Simulation summary

Formula; System; Method; Remark; Result
silver–antimony neutral-atom pair in isolation; lowest electronic state found, spin-unrestricted; scalar-relativistic ωB97M-V; unlike r2SCAN's; number of spin-up minus spin-down electrons with the atoms 0.5 Å apart 2
cobalt–thallium neutral-atom pair in isolation; lowest electronic state found, spin-unrestricted; scalar-relativistic LDA; unlike r2SCAN's; "number of spin-up minus spin-down electrons with the atoms 0.4 Å apart 0.00; number of spin-up minus spin-down electrons with the atoms 0.8 Å apart 0.00; number of spin-up minus spin-down electrons with the atoms 1.2 Å apart 0.00; number of spin-up minus spin-down electrons with the atoms 1.6 Å apart 0.00"